crystal; symmetry; case; method; result; experimental value
Cs2NaAlF6; Fm-3m; lattice fixed to that of Cs2NaFeF6; DFT-LDA; "Poisson's ratio (Voigt–Reuss–Hill average) 0.305; longitudinal sound speed in the polycrystalline material 3.889 km/s; transverse acoustic velocity vT in polycrystalline form 2.058 km/s; Debye temperature ΘD from the average sound velocity 276.2 K"; -
beta-brass (CuZn); Pm-3m; -; DFT-LDA; Poisson's ratio (Voigt–Reuss–Hill average) 0.378; Poisson's ratio 0.356 (298 K, adiabatic, Hill average of single-crystal elastic constants, ultrasonic)